Computed values

compound	system	theory	remark	result
amorphous SiO2 with 4.1 OH/nm²	band of the bend of OH bonded to Si (the higher in wavenumber of 2 such; one mode per cell) at the reacting site before the step O-SiHCl2* + H2O → O-SiHCl(OH)* + HCl (earlier: SiHCl3 binds at O-H and loses Cl as HCl), 1.5 nm² cell	r2SCAN+rVV10	such values missed their lab check in r2SCAN+rVV10; one small patch, and a learned potential made the glass	ν̃_harm 1137 1/cm; harmonic frequency with H replaced by D 845 1/cm
gas-phase reaction Zn(SH)2 → Zn(SH) + SH	-	a collision-limit estimate on CCSD(T)//PBE0-D3(BJ)	not checked against measurements	log10(k∞,max/s⁻¹) at 200 °C -21.8; log10(k∞,max/s⁻¹) at 300 °C -14.9; log10(k∞,max/s⁻¹) at 400 °C -10.1
N2H4(a) → NH2NH(a) + H(a) on the Mo(110) surface with a preadsorbed chlorine density of 8.9 atoms/nm²	1.12 nm² cell	rev-vdW-DF2	not checked against measurements; the layer rearranges into a higher form than its reference, and a lower one may exist	reaction energy at infinite separation of the adsorbed species -0.51 eV
pair of neutral Ca and Ba atoms in vacuum	lowest electronic state found, spin-unrestricted	scalar-relativistic LDA	unlike r2SCAN's	excess of α over β electrons at an interatomic distance of 0.3 Å 2; excess of α over β electrons at an interatomic distance of 0.35 Å 4; excess of α over β electrons at an interatomic distance of 0.5 Å 2; excess of α over β electrons at an interatomic distance of 1 Å 2; excess of α over β electrons at an interatomic distance of 1.4 Å 2
amorphous In-Ga-Zn oxide (In:Ga:Zn = 1:3:6)	O atom (bonded to 1 Ga and 2 Zn; 2.82 Å from the defect) at an O vacancy (charge +2; the missing O was bonded to 1 Ga and 3 Zn; nearest metals Zn at 2.1 Å, Zn at 2.4 Å, Ga at 2.5 Å, Ga at 2.9 Å and Zn at 3.2 Å)	r²SCAN	such values missed their lab check; a learned potential made the glass; the structure isn't a minimum in HSE06; includes a lasting rearrangement of the glass	oxygen-17 quadrupolar coupling C_Q 5.83 MHz; EFG tensor asymmetry 0.54
aqueous [Co(HO2)(O2)(H2O)4]	octahedral, quintet, ligand bound by 2 O, protonated at O; ligand, in any protonation state: peroxide	B3LYP-D4/C-PCM with 12 explicit outer waters	a ligand is largely a radical, so the oxidation state is only formal	average Co–O bond distance to the ligand 2.046 angstrom; mean bond length ⟨Co–Ow⟩ 2.170 angstrom; H-bond count with outer waters (solute as donor) 6; number of H-bonds accepted from outer-shell waters 5
dimerized Ge(100)-(2×1) surface saturated with one H atom per dimer atom	reaction Ge-H* + SiMe3(NMe2) → Ge-SiMe3* + HNMe2 (SiMe3(NMe2) = (dimethylamino)trimethylsilane), 1.28 nm² cell	optB88-vdW//r2SCAN+rVV10	not checked against measurements	ΔE_rxn (separated reactants → adsorbed products) -0.58 eV; net reaction energy with reactants and products at infinite separation -0.19 eV; desorption energy E_des of the gas-phase product 0.39 eV
the gas-phase dissociative electron attachment e⁻ + nPrCOOH → nPr + HOCO⁻	parent molecule: butyric acid	ωB97M-V//ωB97X-D3(BJ)	not checked against measurements	minimum energy thermochemically required for the reaction at 0 K 2.53 eV